First-principles data

Meep, on r2SCAN with the gap of HSE06 run on IrSiTe3 (space group R-3, no. 148) finished: wire-grid PER at 365 nm = 46.1 dB, optical transmission through the wire-grid polarizer (WGP) at 365 nm = 59 %
Meep, on r2SCAN run on Re4MoN3 (space group P63/mmc, no. 194) finished: wire-grid PER at 365 nm = 43.9 dB, optical transmission through the wire-grid polarizer (WGP) at 365 nm = 62 %
Meep, on r2SCAN run on Al2Ga2OsRu (space group P4mm, no. 99) finished: wire-grid PER at 365 nm = 55.2 dB, optical transmission through the wire-grid polarizer (WGP) at 365 nm = 56 %
Meep, on r2SCAN with the gap of VASP's r2SCAN run on IrNiFe2TaTi3As4 (space group Pmm2, no. 25), gap: own, wavelength: 365, period: 100, width: 30, height: 150 finished: wire-grid PER at 365 nm = 47.6 dB, optical transmission through the wire-grid polarizer (WGP) at 365 nm = 60 %
Meep, on r2SCAN+rVV10 run on C40 tantalum disilicide finished: wire-grid PER at 365 nm = 54.4 dB, optical transmission through the wire-grid polarizer (WGP) at 365 nm = 58 %
an index that was given by hand run on WTiSi4 (space group F222, no. 22), gap: HSE06, wavelength: 365, period: 100, width: 30, height: 150 (remark: a lower bound, with an index that was given by hand) finished: wire-grid PER at 365 nm = 67.6 dB
Meep, on r2SCAN run on Al4RhSrGe2 (space group P4/mmm, no. 123) finished: wire-grid PER at 365 nm = 33.5 dB, optical transmission through the wire-grid polarizer (WGP) at 365 nm = 66 %
Meep, on PBEsol run on Th4Ru7As6 (space group Im-3m), gap: HSE06, wavelength: 365, period: 100, width: 30, height: 150 finished: wire-grid PER at 365 nm = 38.4 dB, optical transmission through the wire-grid polarizer (WGP) at 365 nm = 63 %
Meep, on r2SCAN run on Sc4Ru5In (space group R-3m) finished: wire-grid PER at 365 nm = 38.1 dB, optical transmission through the wire-grid polarizer (WGP) at 365 nm = 63 %
Meep, on r2SCAN run on Bi3Al2GaInAs (space group Cm, no. 8) finished: wire-grid PER at 365 nm = 63.8 dB, optical transmission through the wire-grid polarizer (WGP) at 365 nm = 58 %
an index that was given by hand run on marcasite-type ruthenium ditelluride, gap: HSE06, wavelength: 365, period: 100, width: 30, height: 150 (remark: with an index that was given by hand) finished: wire-grid PER at 365 nm = 61.6 dB, optical transmission through the wire-grid polarizer (WGP) at 365 nm = 58 %, refractive index n of the film at 365 nm = 3.97, 365 nm k value of the film = 2.40
Meep, on r2SCAN+rVV10 run on Ga2CdGeSb4 (space group I-4, no. 82) finished: wire-grid PER at 365 nm = 48.8 dB, optical transmission through the wire-grid polarizer (WGP) at 365 nm = 60 %
Meep, on r2SCAN with the gap of G₀W₀@r2SCAN run on galena (lead monosulfide), gap: G0W0, wavelength: 365, period: 100, width: 30, height: 150 finished: wire-grid PER at 365 nm = 52.4 dB, optical transmission through the wire-grid polarizer (WGP) at 365 nm = 51 %
Meep, on r2SCAN with the gap of HSE06 run on NiSi3P4 (space group Pmn21, no. 31) finished: wire-grid PER at 365 nm = 48.3 dB, optical transmission through the wire-grid polarizer (WGP) at 365 nm = 60 %
Meep, on r2SCAN+U run on Ti2NbO3 (space group P-62m) finished: wire-grid PER at 365 nm = 26.1 dB, optical transmission through the wire-grid polarizer (WGP) at 365 nm = 66 %
Meep, on r2SCAN run on ReW2Ti3Si12 (space group P2, no. 3) finished: wire-grid PER at 365 nm = 57.8 dB, optical transmission through the wire-grid polarizer (WGP) at 365 nm = 58 %
Meep, on r2SCAN with the gap of HSE06 run on Bi8Ir3Rh4NiHf7Lu (space group R3m, no. 160) finished: wire-grid PER at 365 nm = 55.8 dB, optical transmission through the wire-grid polarizer (WGP) at 365 nm = 58 %
Meep, on r2SCAN with the gap of HSE06 run on Bi2Sn2Pt2Ir3Hf4ScTe (space group Imm2, no. 44) finished: wire-grid PER at 365 nm = 62.7 dB
Meep, on r2SCAN with the gap of HSE06 run on Bi3Rh2CoHf3 (space group I-4m2, no. 119) finished: wire-grid PER at 365 nm = 53.4 dB, optical transmission through the wire-grid polarizer (WGP) at 365 nm = 57 %
Meep, on r2SCAN run on Y3Ni3InSb2 (space group Imm2) finished: wire-grid PER at 365 nm = 29.3 dB, optical transmission through the wire-grid polarizer (WGP) at 365 nm = 65 %
Meep, on r2SCAN run on ReWB (space group Ima2, no. 46) finished: wire-grid PER at 365 nm = 36.1 dB, optical transmission through the wire-grid polarizer (WGP) at 365 nm = 65 %
Meep, on r2SCAN run on NiO2 (space group Pnnm) finished: wire-grid PER at 365 nm = 31.9 dB, optical transmission through the wire-grid polarizer (WGP) at 365 nm = 65 %
Meep, on r2SCAN run on ScCa3Ge4 (space group Pmm2, no. 25), gap: HSE06, wavelength: 365, period: 100, width: 30, height: 150 finished: wire-grid PER at 365 nm = 31.2 dB, optical transmission through the wire-grid polarizer (WGP) at 365 nm = 65 %
Meep, on r2SCAN+U run on Ti2Zr7O9 (space group P-62m, no. 189) finished: wire-grid PER at 365 nm = 25.3 dB, optical transmission through the wire-grid polarizer (WGP) at 365 nm = 66 %